Calculated properties

With HSE06, we obtain for AuCl2 in P-1 a theoretical minimum direct band gap of 1.83 eV.

With PBE, we obtain for Ni8Ga in I4/mmm a heat of formation of -0.11 eV per atom.